Computed values

According to WC, an aluminium(111) slab (film 7.0 angstroms in thickness) (remark: doubtful) has an average DOS within approximately ±0.2 eV of the Fermi level of 0.333 states/eV per atom.

According to DFT-PBE, an orthorhombic Ta2AsP(010) slab (space group #44) (film 6.8 angstroms in thickness) has an average DOS within approximately ±0.2 eV of the Fermi level of 0.501 states/eV per atom.

At the DFT-PBE level, ZnSnN2 (space group P-6m2) (remark: doubtful) shows an average DOS within approximately ±0.2 eV of the Fermi level of 0.103 states/eV per atom.

According to DFT-r2SCAN, orthorhombic intermetallic Nb2WMo (space group #65) has an average DOS within approximately ±0.2 eV of the Fermi level of 0.597 states/eV per atom and a mean carrier speed at the Fermi energy of 7.042 10⁵ m/s.

At the DFT-PBE level, a monoclinic molybdenum cobalt sulfide Mo2CoS4(100) slab (space group #12) (film 11.3 angstroms in thickness) shows an average DOS within approximately ±0.2 eV of the Fermi level of 0.614 states/eV per atom.

According to optB88-vdW, a hexagonal intermetallic Ru3Ga(0001) slab (space group #194) (film 4.3 angstroms in thickness) has an average DOS within approximately ±0.2 eV of the Fermi level of 1.164 states/eV per atom.

At the DFT-PBE level, orthorhombic TiGeSi (space group #44) shows an average DOS within approximately ±0.2 eV of the Fermi level of 0.525 states/eV per atom and a mean carrier speed at the Fermi energy of 5.682 10⁵ m/s.

At the DFT (LDA) level, a B1 indium mononitride(001) slab (film 9.3 angstroms in thickness) (remark: doubtful) shows an average DOS within approximately ±0.2 eV of the Fermi level of 0.088 states/eV per atom.

At the DFT-PBEsol level, an orthorhombic hafnium nickel silicide HfNiSi2(100) slab (space group #31) (film 5.7 angstroms in thickness) shows an average DOS within approximately ±0.2 eV of the Fermi level of 0.602 states/eV per atom.

At the DFT-PBE level, a slab model of the (001) surface of indium metal (thickness: approx. 9 Å) shows an average DOS within approximately ±0.2 eV of the Fermi level of 0.577 states/eV per atom.

At the DFT (LDA) level, B2 WMo (space group Pm-3m) shows an average DOS within approximately ±0.2 eV of the Fermi level of 0.535 states/eV per atom and a mean carrier speed at the Fermi energy of 6.314 10⁵ m/s.

At the DFT (LDA) level, an orthorhombic zirconium titanium nitride ZrTi2N3(001) slab (space group #71) (film 4.6 angstroms in thickness) shows an average DOS within approximately ±0.2 eV of the Fermi level of 0.559 states/eV per atom.

According to DFT-PBEsol, the (001) surface of CoAl6 (space group C2/m) (12.7 Å film) has an average DOS within approximately ±0.2 eV of the Fermi level of 0.444 states/eV per atom.

At the r2SCAN+rVV10 level, a cubic intermetallic Li2AgSn(110) slab (space group #216) (film 4.7 angstroms in thickness) shows an average DOS within approximately ±0.2 eV of the Fermi level of 0.389 states/eV per atom.

At the revPBE level, rhombohedral palladium platinum telluride PdPtTe2 (space group #160) shows an average DOS within approximately ±0.2 eV of the Fermi level of 0.491 states/eV per atom and a mean carrier speed at the Fermi energy of 7.971 10⁵ m/s.

According to rev-vdW-DF2, tetragonal hafnium zirconium nitride HfZr2N3 (space group #139) has an average DOS within approximately ±0.2 eV of the Fermi level of 0.313 states/eV per atom.

At the rev-vdW-DF2 level, the (001) surface of TiPt8 (space group I4/mmm) (7.9 Å film) shows an average DOS within approximately ±0.2 eV of the Fermi level of 1.025 states/eV per atom.

According to BLYP, a tetragonal intermetallic V2MnFe(110) slab (space group #123) (film 8.0 angstroms in thickness) has an average DOS within approximately ±0.2 eV of the Fermi level of 0.879 states/eV per atom, a degree of spin polarisation around EF of -13.36 % and a highest spin moment of any atom of 0.600 μ_B.

At the DFT-PBEsol level, γ''-NbNi3 (space group I4/mmm) shows an average DOS within approximately ±0.2 eV of the Fermi level of 0.416 states/eV per atom and a mean carrier speed at the Fermi energy of 4.049 10⁵ m/s.

At the BLYP level, an orthorhombic intermetallic AlW2(001) slab (space group #69) (film 6.5 angstroms in thickness) shows an average DOS within approximately ±0.2 eV of the Fermi level of 1.228 states/eV per atom.

At the DFT-r2SCAN level, the (11-20) surface of HfWN2 (space group P-6m2) (7.4 Å film) shows an average DOS within approximately ±0.2 eV of the Fermi level of 0.542 states/eV per atom.

At the DFT-PBEsol level, a tetragonal europium palladium silicide EuPd2Si2(100) slab (space group #139) (film 4.2 angstroms in thickness) (remark: doubtful) shows an average DOS within approximately ±0.2 eV of the Fermi level of 1.083 states/eV per atom and a degree of spin polarisation around EF of 30.48 %.

At the DFT-PBEsol level, a monoclinic Ni2GeSi(100) slab (space group #4) (film 13.7 angstroms in thickness) shows an average DOS within approximately ±0.2 eV of the Fermi level of 0.403 states/eV per atom.

According to DFT-PBEsol, a tetragonal ruthenium nickel silicide RuNiSi2(110) slab (space group #123) (film 6.2 angstroms in thickness) has an average DOS within approximately ±0.2 eV of the Fermi level of 0.521 states/eV per atom.

According to DFT-PBE, the (10-10) surface of Co2NiSi6 (space group P-3m1) (6.5 Å film) has an average DOS within approximately ±0.2 eV of the Fermi level of 0.492 states/eV per atom.

According to optB88-vdW, bcc elemental tantalum has an average DOS within approximately ±0.2 eV of the Fermi level of 1.328 states/eV per atom and a mean carrier speed at the Fermi energy of 6.073 10⁵ m/s.

According to DFT-PBEsol, a D022 titanium trialuminide(100) slab (space group #139) (film 5.7 angstroms in thickness) has an average DOS within approximately ±0.2 eV of the Fermi level of 0.841 states/eV per atom.

According to DFT-PBEsol, the (10-10) surface of Li6AgZn (space group R-3m) (6.5 Å film) has an average DOS within approximately ±0.2 eV of the Fermi level of 0.414 states/eV per atom.

According to PW91, a monoclinic intermetallic RuCo(001) slab (space group #10) (film 6.4 angstroms in thickness) has an average DOS within approximately ±0.2 eV of the Fermi level of 1.584 states/eV per atom, a degree of spin polarisation around EF of -21.03 % and a highest spin moment of any atom of 1.435 μ_B.

At the DFT-PBEsol level, a tetragonal barium manganese antimonide BaMn2Sb2(101) slab (space group #139) (film 4.2 angstroms in thickness) (remark: not the ground state; doubtful) shows an average DOS within approximately ±0.2 eV of the Fermi level of 0.835 states/eV per atom.

At the DFT-r2SCAN level, NaTh3 (space group Pm-3m) shows an average DOS within approximately ±0.2 eV of the Fermi level of 1.423 states/eV per atom.

At the DFT-PBEsol level, a hexagonal hafnium(III) nitride(10-10) slab (space group #194) (film 8.1 angstroms in thickness) shows an average DOS within approximately ±0.2 eV of the Fermi level of 0.345 states/eV per atom.